Computed values

Within DFT-r2SCAN, Pt2Ga3Al in Pn-3m is found to have a density of 10.00 g/cm³, an energy above competing phases of 7 meV/atom, a cohesive energy of 4.63 eV/atom and a states at Fermi level of 0.37 per eV per atom.

Ti27N28 in P-3m1 was studied in DFT-r2SCAN, where its density equals 5.36 g/cm³, its energy above competing phases equals 35 meV/atom, its cohesive energy equals 6.62 eV/atom and its states at Fermi level equals 0.41 per eV per atom.

CuIrTe4 in P2/m was studied in r²SCAN+rVV10, where its density equals 8.71 g/cm³, its energy above competing phases equals 55 meV/atom, its cohesive energy equals 3.78 eV/atom and its states at Fermi level equals 0.43 per eV per atom.

Within DFT-r2SCAN, Ta48MnSi15 in P1 is found to have a density of 14.17 g/cm³, an energy above competing phases of 17 meV/atom, a cohesive energy of 7.55 eV/atom and a states at Fermi level of 0.57 per eV per atom.

Within DFT-r2SCAN, Ti2CN in P4/nmm is found to have a density of 5.16 g/cm³, an energy above competing phases of 15 meV/atom, a cohesive energy of 6.93 eV/atom and a states at Fermi level of 0.27 per eV per atom.

Within DFT-r2SCAN, MgZrHgB3 in P-3m1 is found to have a density of 7.52 g/cm³, an energy above competing phases of 50 meV/atom, a cohesive energy of 4.98 eV/atom and a states at Fermi level of 0.18 per eV per atom.

Sn2TeS in P21/m was studied in r²SCAN+rVV10, where its density equals 5.75 g/cm³, its energy above competing phases equals 37 meV/atom and its cohesive energy equals 3.49 eV/atom.

RaLa2O4 in Pnma was studied in DFT-r2SCAN, where its density equals 7.27 g/cm³, its energy above competing phases equals -22 meV/atom and its cohesive energy equals 6.33 eV/atom.

Within DFT-r2SCAN, La2O2(O2) in C2/m is found to have a density of 6.10 g/cm³, an energy above competing phases of -67 meV/atom and a cohesive energy of 6.35 eV/atom.

Within DFT-r2SCAN, MgScHf3TiTa2N10 in Cm is found to have a density of 9.47 g/cm³, a cohesive energy of 6.84 eV/atom and a states at Fermi level of 0.067 per eV per atom.

magnesium hexafluorostannate (MgSnF6) in R-3 was studied in rev-vdW-DF2, where its density equals 3.95 g/cm³ and its energy above competing phases equals -88 meV/atom.

When Al2Si2O7 (metakaolinite) is measured, the density is 2.6 g/cm³ (298 K). Within DFT-r2SCAN, Al2Si2O7 in P43212 is found to have a density of 3.60 g/cm³ and a cohesive energy of 6.26 eV/atom.

Within r²SCAN+rVV10, Ba3VSe5 in Pnma is found to have a density of 5.17 g/cm³, an energy above competing phases of -4 meV/atom and a cohesive energy of 4.69 eV/atom.

HfMoO4 in I41md was studied in DFT-r2SCAN, where its density equals 7.81 g/cm³, its energy above competing phases equals 108 meV/atom, its cohesive energy equals 6.75 eV/atom and its states at Fermi level equals 0.19 per eV per atom.

Within DFT-r2SCAN, Al4N5H3 in P3 is found to have a density of 2.68 g/cm³, an energy above competing phases of 35 meV/atom and a cohesive energy of 4.94 eV/atom.

Within DFT-r2SCAN, beryllium tungstate (BeWO4) in F-43m is found to have a density of 3.58 g/cm³, an energy above competing phases of 45 meV/atom and a cohesive energy of 6.34 eV/atom.